DFT results

| Crystal | Case | Method | Remark | Result |
|---|---|---|---|---|
| Mo(110) (clean surface) | tricarbonyl(cycloheptatriene)molybdenum adsorbed on a full inhibitor layer of acetic acid (bound by AcOH → C2H3O* + O* + ½ H2; 3.9 per nm²), less one molecule per cell,, 1.54 nm² supercell, gas pressure 10 Pa | transition-state theory on optB88-vdW//r²SCAN+rVV10 | not checked against measurements; with estimated vibrations | log10 of the equilibrium fractional coverage by the intact molecule at 250 °C, ignoring reactions -2.0 |
| amorphous HfO$_{2}$ with 6.7 OH/nm² | reaction Hf(NEtMe)4 → HfC12H32N4(H)* (in which the surface's O-H bond parts, with what it took from the surface in brackets; Hf(NEtMe)4 = tetrakis(ethylmethylamido)hafnium) at a full inhibitor layer of butanethiol (bound by BuSH + OH* → C4H9S* + H2O; 3.3 per nm²), 1.19 nm² supercell, gas pressure 10 Pa | transition-state theory on rev-vdW-DF2//r²SCAN+rVV10 | not checked against measurements; from a constrained structure, not a true saddle; one patch of a glass that a learned potential made; the top may be a constrained point on the way into the layer; with estimated vibrations | base-10 logarithm of the reverse rate coefficient in s⁻¹ at 250 °C 1.2 |